Calculations on Ag1 In2 (P6₃/mmc) with optB88-vdW yield a formation energy of 0.04 eV/atom.
Calculations on RbAcTe2 (P63/mmc) with r2SCAN+D4 yield a formation energy of -1.76 eV/atom.
Calculations on Hf2 N3 Ti1 (I4/mmm) with LDA yield a formation energy of -2.19 eV/atom.
With rVV10, we obtain for SnTe2 (P-3m1) a formation energy of -0.12 eV/atom.
With vdW-DF2, we obtain for Bi2 Te1 Zn1 (R3m) a formation energy of -0.17 eV/atom.
With LDA, we obtain for Au1 I7 Pb1 Sn1 (P1) (remark: doubtful: it includes the strain energy of another functional's geometry) a formation energy of -0.67 eV/atom.
With PET-OMat-S (machine-learned potential), we obtain for ordered BeS₀.₅Te₀.₅ (I-42d) a formation energy of -0.67 eV/atom.
Calculations on ordered HgS₀.₇₅Se₀.₂₅ (Pmn2₁) with PET-MAD-S 1.6 (machine-learned potential) yield a formation energy of -0.23 eV/atom.
With r2SCAN, we obtain for LiMgLaPd2 (I-4m2) a formation energy of -0.63 eV/atom.
With AM05, we obtain for Ga2 In1 N2 Sb1 (Cm) (remark: doubtful: it includes the strain energy of another functional's geometry) a formation energy of 0.00 eV/atom.
With optB88-vdW, we obtain for antiperovskite Cr₃PtN (remark: not the ground state; doubtful) a formation energy of -0.40 eV/atom.
Calculations on Hf3ZrTa2N6 (C2) with PET-OMAD-S (machine-learned potential) yield a formation energy of -1.67 eV/atom.
With SCAN+rVV10, we obtain for Nb1 Pd2 (Immm) (remark: doubtful: it includes the strain energy of another functional's geometry) a formation energy of -0.49 eV/atom.
Calculations on MgLaNi2Bi2 (P-3m1) with HSE06 yield a formation energy of -0.52 eV/atom.
With PET-OMAD-S (machine-learned potential), we obtain for Cl6 In2 K1 Y1 (R3) a formation energy of -1.66 eV/atom.
Calculations on Br1 Ca4 H1 N2 (R-3m) with PBEsol yield a formation energy of -1.21 eV/atom.
With rMS-RPBEl, we obtain for N6 Ta4 Ti1 V1 (P-6) a formation energy of -1.06 eV/atom.
Calculations on Ir1 Zn2 (P-62m) with PET-MAD-S 1.6 (machine-learned potential) yield a formation energy of -0.21 eV/atom.
With r2SCAN+rVV10, we obtain for Ca2 Pd1 Rh3 (R-3m) a formation energy of -0.48 eV/atom.
With PBEsol+D3(BJ)-ATM, we obtain for K1 Na2 Rb1 Se2 (P4mm) a formation energy of -1.14 eV/atom.
Calculations on Cd4 Hg2 S4 Se1 Te1 (P1) with PBEsol (remark: doubtful: it relaxed to a cell whose proportions differ from the given one's by over 8%) yield a formation energy of -0.44 eV/atom.
With PBEsol, we obtain for As1 B3 In2 P4 (R3m) a formation energy of -0.07 eV/atom.
With r2SCAN, we obtain for Ga5 Hf2 Zn1 (Cmmm) a formation energy of -0.34 eV/atom.
Calculations on pyrite-type ZnSe₂ with PBEsol yield a formation energy of -0.34 eV/atom.